DFT results

Sn$_2$CrBaF$_8$ [P$\bar{1}$, no. 2], In incorporated on the Sn sublattice (In$_\text{Sn}$), 1 in 6 / HSE06 (remark: doubtful) / computed widest band gap in the vicinity of the Fermi level: 1.696 eV
Ga$_2$In$_4$N$_5$As [P1, no. 1], Pb incorporated on the Ga sublattice (Pb$_\text{Ga}$) (4-fold site), 1 in 4 / r²SCAN+SOC (remark: doubtful: it includes the strain energy of another functional's geometry) / energy of substitution: 1.75 eV